r2SCAN+rVV10 run on Ba2PdGe in R3m (remark: metallic, and in good metals electrons carry most of the heat) finished: electronic thermal conductivity by Wiedemann Franz at 300 K (r2SCAN) = 14 W/(m K), bulk over shear modulus = 3.00, longitudinal sound speed = 2.30 km/s, transverse sound speed = 1.10 km/s, mean sound speed = 1.24 km/s, Debye temperature = 110 K, minimum lattice thermal conductivity = 0.22 W/(m K)
DFT (r2SCAN) run on YCaS2 in P6_3/mmc finished: wavelength (dip in reflectance) = 480 nm, reflectance (dip in reflectance) = 6 %
DFT (r2SCAN) run on RuCo6Cr5 in Cmmm finished: resistivity times mean free path along worst axis = 13.1 ×10⁻¹⁶ Ω m², spin polarisation of current = 59 %
DFT (r2SCAN) run on Co5Fe3 in P4/mmm finished: wavelength (dip in reflectance) = 450 nm, reflectance (dip in reflectance) = 49 %
r2SCAN+SOC run on Ga4SbAs3 in P-43m finished: valence split off energy = 0.45 eV, valence spin splitting = 0.00 meV, conduction spin splitting = 0.00 meV
DFT (r2SCAN) run on Y2IrSn in P21/m finished: electrons per atom (filled shells, Y 4d) = 2.0, band centre from the Fermi level (filled shells, Y 4d) = -2.10 eV, electrons per atom (filled shells, Ir 5d) = 8.1, band centre from the Fermi level (filled shells, Ir 5d) = -2.49 eV, electrons per atom (filled shells, Sn 5s) = 1.4, band centre from the Fermi level (filled shells, Sn 5s) = -7.56 eV
DFT (r2SCAN) run on Hf2Mo3Al4 in Fmmm finished: plasma frequency = 4.00 eV, rms Fermi velocity = 4.40 ×10⁵ m/s, resistivity times mean free path = 14.9 ×10⁻¹⁶ Ω m², lowest plasma frequency = 3.56 eV, highest plasma frequency = 4.40 eV, resistivity times mean free path along best axis = 12.4 ×10⁻¹⁶ Ω m²
DFT (r2SCAN) run on Ba4PuN5 in I4 finished: hole mass (in the ab plane) = 0.88 m_e, hole mass (along c) = 1.9 m_e